Calculated properties

Calculations on gaseous CH2Cl2⁻ (doublet, in loosely held pieces, anion of: dichloromethane) with ωB97X-D3(BJ) yield a highest H Hirshfeld spin population of 0.05, a minimum Hirshfeld spin population on any Cl atom of 0.00 and a highest Cl Hirshfeld spin population of 0.17.